According to linear response in PBEsol, La2Pt3Si [Pmm2] has an electron-phonon coupling constant of 0.62.

According to phonons at Γ and the response to a field (r²SCAN+rVV10), Mg₂VN₃ [Cmc2₁] has a static dielectric constant εs (AMSET input) of 11.8 and an effective polar phonon energy of 90 meV.

At the r2SCAN meta-GGA level, YZr₂N₃ [P3̄m1] shows a K0 of 230 GPa.

At the r2SCAN meta-GGA level, Ta8Fe [I4/mmm] shows a K0 of 193 GPa.

At the r2SCAN meta-GGA level, a (201)-oriented Pd₄Cu₅Al surface [P1̄] shows a specific surface energy of 1.6 J m⁻².

At the r2SCAN meta-GGA level, copper zinc silicon selenide (Cu₂ZnSiSe₄) [Pmn2₁] shows an electronic part of the relative permittivity at the r²SCAN level of 8.01.

According to r2SCAN meta-GGA, Si₂BP [I4̄2d] has a calculated density of 2.67 g/cc, an E_compound − E_competing phases of 38 meV atom⁻¹ and a cohesive energy of the solid of 4.93 eV atom⁻¹.

According to rev-vdW-DF2, KCu₄As₂ [R3̄m] has a mean atomic volume of 18 Å³ per atom.

According to r²SCAN+rVV10, CaCd₄Te₅ [I4̄m2] has a mean atomic volume of 36 Å³ per atom.

According to r2SCAN meta-GGA, strontium gallate (SrGa₂O₄) [P2₁/m] has a magnetic moment of 0.0 Bohr magnetons per atom.

According to DFT (PBEsol), a (101̄2)-oriented TiCrC₂ surface [P6₃/mmc] (no spin) has a work function φ of 4.7 eV.

At the r2SCAN meta-GGA level, Ti5Mn7 [P-3m1] shows a magnetic moment of 0.6 Bohr magnetons per atom.